{"compound": "melt-quenched amorphous InGaZnO4 (quench rate 270 K/ps)", "system": "nearest metal to an H on metal at an O vacancy holding one H (charge -1; with two electrons trapped on metals)", "method": "HSE06 ΔSCF on r²SCAN geometries", "remark": "not checked against measurements; a learned potential made the glass; without the cell's charged background, about 0.2 eV higher per unit of positive charge; most sites may ionize in a larger cell; some sites aren't minima in HSE06; some sites include a lasting rearrangement of the glass; most sites are probably less stable than at charge +1", "Ga 2p XPS binding-energy shift from the element's average in the defect-free film (mean over 13 Ga-occupied sites) [eV]": -0.18, "minimum Ga 2p core-level shift (CLS) across 13 Ga sites, referenced to the mean Ga binding energy in the defect-free film [eV]": -0.81, "XPS binding-energy shift of Ga 2p from the gallium average in the defect-free film (highest value among 13 sites where the probed atom is Ga) [eV]": 0.12, "mean Ga 2p binding-energy shift of the 9 sites coordinated by 3 O and 1 H, referenced to the mean for Ga in the defect-free film [eV]": -0.23, "mean Ga 2p binding-energy shift of the 3 sites coordinated by 4 O and 1 H, referenced to the mean for Ga in the defect-free film [eV]": -0.07}